Calculated properties

r²SCAN-D4/SMD//B3LYP-D4 with no outer waters gives the aqueous conversion of [Ti(SO4)(H2O)5]⁺ (octahedral, doublet, ligand bound by 1 sulfuryl O) to [Ti(HSO4)(OH)(H2O)4]⁺ (octahedral, doublet, ligand bound by 1 sulfuryl O, protonated at sulfuryl O) (balanced by liquid water; ligand, in any protonation state: sulfate) (remark: not checked against measurements) a standard Gibbs energy change at 25 °C of 14.0 kJ/mol.